DFT results

compound & case & functional & remark & O 1s XPS binding energy shift vs. the mean over O atoms in the defect-free film [eV] \\
\hline
amorphous InGaZnO4 with a low mass density of 5.24 g cm⁻³ & O atom (of a hydroxyl; neighbours Zn at 2.11 Å (which has 4 O), In at 2.28 Å (6 O), In at 2.37 Å (6 O); H at 0.975 Å; 0.97 Å from the defect) at interstitial H (charge +1; as a hydroxyl; nearest metals Zn at 2.5 Å, Zn at 2.5 Å, In at 2.8 Å, In at 2.8 Å and Ga at 2.9 Å) & HSE06 ΔSCF on r2SCAN geometries & a learned potential made the glass; includes a lasting rearrangement of the glass; without the cell's charged background, about 0.2 eV higher per unit of positive charge & 1.49 \\